Simulation summary

- interstitial O at the coincidence interface of tetragonal MoSi2(110) with two sheets of graphene, most stable site, one solute atom per 0.71 nm², matched at 4:13 surface cells, rotated by 13.9°, graphene strained by 2.1% and 1.8%: r²SCAN+rVV10 (remark: an idealized interface, with no sites tried inside the graphene) closest O-Si separation at the solute atom 1.77 Å, closest O-Mo separation at the solute atom 2.29 Å, net atomic charge of the O solute (Bader) -1.61 e, site volume of the O solute from Voronoi tessellation 12.9 Å^3
- interstitial O at the Σ9 (221)[1-10] symmetric tilt grain boundary in fluorite CoSi2, most stable site, one solute atom per 1.27 nm²: r2SCAN closest O-Si separation at the solute atom 1.72 Å, net atomic charge of the O solute (Bader) -1.79 e, site volume of the O solute from Voronoi tessellation 13.4 Å^3
- interstitial O at the coincidence interface of tetragonal MoSi2(110) with β-Si3N4(0001), minimum-energy site, areal solute density 1/0.53 nm⁻², commensurate 3:1 surface cells, θ = 29.9°, ε(Si3N4) = 3.1%, 2.8%: r2SCAN (remark: an idealized interface, with no sites tried inside the Si3N4) closest O-Si separation at the solute atom 1.70 Å, closest O-Mo separation at the solute atom 2.30 Å, net atomic charge of the O solute (Bader) -1.61 e, site volume of the O solute from Voronoi tessellation 12.4 Å^3
- O interstitial at the (110) twin boundary in MnP-type NiSi, most stable solute configuration, Γ = 1/0.68 atoms/nm²: r2SCAN closest O-Si separation at the solute atom 1.76 Å, net atomic charge of the O solute (Bader) -1.77 e, site volume of the O solute from Voronoi tessellation 10.6 Å^3
- O interstitial in the (131) twin boundary of TiSi2 with the C54 structure, most stable site, one solute atom per 0.73 nm², with a the shortest axis and c the longest: r2SCAN closest O-Si separation at the solute atom 1.77 Å, closest O-Ti separation at the solute atom 2.05 Å, net atomic charge of the O solute (Bader) -1.69 e, site volume of the O solute from Voronoi tessellation 9.5 Å^3